| formula | space group | system | theory | remark | result |
|---|---|---|---|---|---|
| FeCoPdNi | Pmmm, no. 47 | - | PET-OMat-S (machine-learned potential) | - | volume 12.3 Å³/atom |
| Fe2PCl | - | nanosheet, -0.5% uniaxial strain along a shortest lattice vector | PET-OMat-S (machine-learned potential) | - | energy relative to the unstrained cell 0.064 meV/atom; uniaxial stress, positive in tension -0.102 N/m |
| Sc3Al2InN6 | Pmm2, no. 25 | - | MACE-MPA-0 (machine-learned potential) | - | volume 10.8 Å³/atom |
| Mn3FeSi4 | R3 | -1% uniaxial strain along [0001] | GGA-PBE | - | net moment 0.37 μB/atom |
| TaTi3Si8 | Pmm2, no. 25 | - | GGA-PBEsol | - | density of states within about 0.4 eV of the Fermi level 0.336 states/eV per atom |
| RbAgO | I4/mmm | -1.5% biaxial strain in the (001) plane | GGA-PBEsol | doubtful | hole mass (harmonic mean over directions) 3.415 m_e |
| YMnAl3 | Pnma, no. 62 | - | GGA-PBE | - | energy of formation -0.34 eV/atom |
| RuCuAl2 | Amm2 | - | PET-OMat-S (machine-learned potential) | - | shear modulus (Hill average) 77.45 GPa; Young's modulus (Hill average) 198.6 GPa |
| Ge3SiC | R3m, no. 160 | -2% uniaxial strain along [0001] | GFN1-xTB (tight binding) | - | volume 19.3 Å³/atom |
| HfSi3O8 | Cmmm, no. 65 | - | rSCAN | - | calculated smallest direct gap 4.008 eV |
| tetragonal PbTiO3 | P4mm, no. 99 | +3% uniaxial strain along [001], other dimensions held | GGA-PBEsol | doubtful | mean electron mass 0.90 m_e |
| ordered Sb2Se0.5Te2.5 | P1, no. 1 | +3% biaxial strain in the (100) plane | PET-OMat-S+D3(BJ) (machine-learned potential) | - | energy relative to the unstrained cell 8.594 meV/atom; mean in-plane stress, positive in tension 1.378 GPa |